compound, system, method, remark, ¹⁷O quadrupolar coupling constant C_Q [MHz]
amorphous In-Zn oxide (In:Zn = 1:3), "O atom (bonded to 1 In and 3 Zn; 3.67 Å from the defect) at interstitial H (charge -1; as a hydroxyl; nearest metals In at 2.4 Å, Zn at 2.5 Å, Zn at 2.6 Å, Zn at 2.8 Å and Zn at 2.9 Å)", HSE06 on r2SCAN geometries, "such values missed their lab check; a learned potential made the glass; it may ionize in a larger cell; metals trap two of the electrons, and in HSE06 such forms are almost never as stable as charge +1; includes a lasting rearrangement of the glass", 2.83